Simulation summary

Ca4GeO8Sr2 (I4/mmm) was studied in DFT (PBEsol), where its harmonic mean of the directional hole effective masses equals 1.067 m_0, its VRH shear modulus G equals 64.54 GPa, its polycrystalline Young's modulus (Hill) equals 161.0 GPa, its ω_max(Γ) of the simulation cell equals 551.6 cm⁻¹, its enthalpy of mixing ΔH_mix from the Fm-3m end members Ca6GeO8 and Sr6GeO8 equals 35.24 meV atom⁻¹ and its Poisson's ratio ν_H in the Hill approximation equals 0.247.
Within SCAN, beryllium telluride (BeTe) (F-43m) (ε_[001] = +1%, uniaxial) is found to have a cell volume per atom of 22.5 A^3/atom.
Within DFT (PBEsol), MgO4Se (I-4) is found to have a cell volume per atom of 18.8 A^3/atom.
Pt2NiGa (P4/mmm) (+4.5% shear strain between [001] and [100]) was studied in LDA (VWN), where its total magnetic moment per atom equals 0.00 μB/atom.
Experiment gives YNbO4 (C2/c) a band gap of 4.1 eV. yttrium niobium oxide (YNbO4) (C2/m) was studied in DFT (r2SCAN), where its theoretical band-gap energy equals 3.84 eV.
KNaSb2O4 (C2) was studied in MACE-MPA-0 (machine-learned potential), where its bulk modulus equals 17 GPa.
cesium lithium fluoride (CsLi2F3) (I4/mmm) was studied in SevenNet-l3i5 (machine-learned potential), where its formation energy from the elements equals -2.83 eV atom⁻¹.
Within PET-OMAD-S (machine-learned potential), Na8S3Se (Pm-3m) is found to have a bulk modulus of 29 GPa.
Within revM11, Cl5CrK2O (Cm) is found to have a theoretical band-gap energy of 7.73 eV.
hafnium palladium nickel germanide (HfPdNi2Ge2) (P4mm) (under biaxial strain of +3% in the (001) plane, other dimensions fixed) was studied in DFT (r2SCAN), where its strain energy per atom equals 23.57 meV atom⁻¹ and its half-trace of the in-plane stress tensor (compression negative) equals 7.904 GPa.
magnesium beryllium lead phosphide (MgBePb2P4) (I-4) was studied in DFT (r2SCAN), where its formation energy from the elements equals -0.15 eV atom⁻¹.
magnesium mercury beryllium telluride (MgHg2BeTe4) (P-4m2) was studied in hybrid DFT (HSE06), where its density ρ equals 6.262 g/cc, its mean NN distance equals 2.695 Å, its lattice parameter a equals 4.419 Å, its unit-cell parameter c equals 12.83 Å and its mean bond length between the Be site and its 4 nearest neighbours equals 2.537 Å.